Computed values

## trigonal CaMgPd2Si2 (space group P-3m1), Pt on the Pd site (Pt(Pd)), 1 in 18
r²SCAN results
energy of substitution: -0.6 eV

## tetragonal Na2AgAsS4 (space group I-4)
HSE results
E_f: -0.6 eV atom⁻¹

## monoclinic Bi3InSe6 (space group P21/m), (010) surface plane, 6.2 Å film
GGA-PBEsol results
avg. NN distance rNN: 2.649 Å
film thickness t from the outermost nuclear positions: 7.416 Å
shortest interatomic contact: 2.550 Å

## rhombohedral Nb2Fe3Co (space group R-3m), Pd on the Co site (Pd(Co)), 1 in 4
r²SCAN results
density of states N(E) averaged over approximately EF ± 0.4 eV: 1.045 states/eV per atom
spin polarisation in the vicinity of the Fermi level: 10.36 %
total spin magnetic moment of the cell: 35.91 μ_B
largest on-site spin moment: 2.666 μ_B